| Formula | Symmetry | Functional | ⟨ε2^inter⟩ (800–2500 nm) |
|---|---|---|---|
| NbPd2Cu | I4/mmm | r²SCAN | 33 |
| Ba3Zn3Ga2 | Cmcm, No. 63 | r²SCAN | 26 |
| dizirconium carbide (Zr2C) | P42/mnm, No. 136 | r²SCAN | 20 |
| BaAl3Ge2 | C2/m, No. 12 | r²SCAN | 21 |
| Pd3Pt | Cmmm | r²SCAN | 47 |
| Ta3WRu2 | Imma, No. 74 | r²SCAN | 41 |
| YCo | R-3m, No. 166 | r2SCAN+rVV10 | 28 |
| Zr3NiIr2Ga2Al | Amm2, No. 38 | r²SCAN | 28 |
| Y4SiTeS2 | P2/m, No. 10 | r²SCAN | 7.8 |
| LuNiH4 | Cmcm, No. 63 | r²SCAN | 11 |
| YPt3Ga3 | R-3, No. 148 | r²SCAN | 26 |
| NbVNi6 | Pmm2, No. 25 | r²SCAN | 42 |
| NaPdH3 | Pm-3m | r²SCAN | 4.6 |
| MgCu5Zn2 | P4/mmm, No. 123 | r²SCAN | 8.2 |
| Li4Au5 | I4/mmm, No. 139 | r²SCAN | 45 |
| Ti2FeGa | P4/mmm, No. 123 | r²SCAN | 35 |